DFT results

tungsten disilicide (WSi2), surface step with line direction [1-10] on the (110) plane, C11b structure, unreconstructed, one layer high, from the vicinal (3 3 -2) surface with terraces 11.7 Å wide, second lowest-energy edge termination in PBEsol at midway chemical potentials, whose least coordinated atom is Si with 5 neighbours, stoichiometric, mean over the Si atoms with 9 neighbours within 3.13 Å
functional: DFT (PBEsol)
atomic shift from the bulk-truncated position perpendicular to the vicinal plane (positive toward the vacuum): 0.10 Å
mean bond-length relaxation (d − d_bulk)/d_bulk: 1.0 %

zinc-blende ZnS(110), with one H2S for each top Zn, a third of them split into SH and H, etch step *Zn + *SH + HBr(g) → *Zn-Br + H2S(g) (HBr turning SH into H2S), 1.22 nm² supercell
functional: r2SCAN+rVV10
remark: the reference surface relaxed to a lower form
ZPE contribution to the adsorption energy of the unreacted adsorbed state: 0.02 eV
zero-point contribution to the reaction energy with reactants and products both at infinite separation: 0.01 eV

the aqueous conversion of [Ta(O2)3(H2O)2]⁻ (distorted dodecahedral, singlet, ligand bound by 6 O) to [Ta(HO2)(O2)2(OH)(H2O)]⁻ (dodecahedral, singlet, ligand bound by 5 O and 1 OH, protonated at coordinated O), balanced by liquid water; ligand, in any protonation state: peroxide
functional: ωB97M-V/SMD//B3LYP-D4 with no outer waters
remark: not checked against measurements
Gibbs energy change under standard-state conditions at 25 °C: 1.0 kJ/mol

amorphous Ga2O3 (a-Ga2O3), O atom (bonded to 3 Ga; 3.66 Å from the defect) at interstitial H (charge -1; as H on metal; nearest metals Ga at 1.6 Å, Ga at 1.9 Å, Ga at 2.8 Å, Ga at 2.9 Å and Ga at 2.9 Å)
functional: DFT (r2SCAN)
remark: not checked against measurements; a learned potential made the glass; usually not the lowest form at this charge; without the cell's charged background, about 0.2 eV higher per unit of positive charge; with the core hole its sign may differ
O 1s binding energy shift in the initial-state approximation, relative to the O mean in the pristine film: -0.16 eV
initial-state O 1s core-level binding energy shift relative to the same atom in the defect-free structure: -0.05 eV

diamond cubic Si (Fd-3m), interstitial Be, net spin 1 μB at charge +1 and 0 μB at charge 0, in a metastable form at charge 0
functional: hybrid DFT (HSE06)
charge-state transition level (0/+) referenced to the VBM: 0.91 eV
donor ionization energy (0/+): 0.22 eV

*SiClI2 → *SiClI + *I on the Ni/Si-terminated NiSi(111) facet
functional: harmonic transition-state theory on RPBE//rev-vdW-DF2
log10(k_f/s⁻¹) at 200 °C: 11.5
log10(k_f/s⁻¹) at 300 °C: 11.7
log10(k_f/s⁻¹) at 400 °C: 11.8

amorphous In-Ga-Zn-O (In:Ga:Zn = 2:1:2), Zn atom (bonded to 5 O; to 4 O without the defect; 2.68 Å from the defect) at interstitial H (charge +1; as a hydroxyl; nearest metals Ga at 2.3 Å, Ga at 2.5 Å, Zn at 2.7 Å, Ga at 3.3 Å and In at 3.3 Å)
functional: HSE06 on r2SCAN geometries
remark: such values missed their lab check; a learned potential made the glass; includes a lasting rearrangement of the glass
electric quadrupole interaction constant C_Q(⁶⁷Zn): -14.6 MHz

SiF2 on Ru/Si-terminated RuSi(110) (CsCl prototype)
functional: RPBE//rev-vdW-DF2
remark: the same calculation in rev-vdW-DF2 missed its lab check on binding energies
harmonic Gibbs free energy of adsorption at 10 Pa and 200 °C: -0.54 eV
harmonic Gibbs free energy of adsorption at 10 Pa and 300 °C: -0.29 eV
harmonic Gibbs free energy of adsorption at 10 Pa and 400 °C: -0.04 eV

oxygen interstitial (O_i) in amorphous In-Zn oxide with In:Zn = 1:3, at a site where it rests at charge 0 as a peroxide ion, with O bonded to Zn at 1.99 Å, In at 2.20 Å, In at 2.52 Å, and O bonded to Zn at 1.95 Å, In at 2.14 Å, Fermi level at the conduction band minimum, against ½O2
functional: DFT (r2SCAN)
remark: a learned potential made the glass; not checked against measurements, and a related check on crystals missed; a single hole may be bound too weakly; one site in one model
charged-state formation energy (q = -1): 0.54 eV

clean strained-Si (001) surface (2×1, −3.0% in-plane strain), reaction 2 Sb (top layer) → Sb2(g) + a dimer vacancy (desorption of a group V dimer) at the two atoms of one dimer (bare Sb and bare Sb), 2.22 nm² supercell
functional: RPBE//r2SCAN+rVV10
remark: not checked against measurements; a structure isn't fully relaxed; its electronic state is in doubt
overall reaction energy, products separated: 3.65 eV

HfO2/SiO2/Si(001) stack with Al doping in the dielectric, O atom (bonded to 2 Si at 1.62 to 1.63 Å with an angle of 125°; 2.5 Å into the amorphous SiO2 from the SiO2/HfO2 interface nearest the channel's upper face) in a stack
functional: hybrid DFT (HSE06)
remark: one small model of the interface
ground-state IAO charge of O: -0.92 e

interstitial O in amorphous InGaZnO4 (cooled at 270 K/ps), at a site where it rests at charge 0 as a peroxide ion, with O bonded to Zn at 1.91 Å, Zn at 1.98 Å, and O bonded to Ga at 1.91 Å, Zn at 2.16 Å
functional: HISS
remark: a learned potential made the glass; not checked against measurements, and a related check on crystals missed; a single hole may be bound too weakly; one site in one model
charge-state transition level (−/0) under the CBM: 1.15 eV
charge-state transition level (2−/−) under the CBM: 1.86 eV
acceptor ionization energy (−/0): 2.42 eV
charge-state transition level (2−/−) referenced to the VBM: 1.71 eV